RuCl2F2 (space group R-3, #148) by DFT (PBE) => net magnetic moment 0.00 μB per atom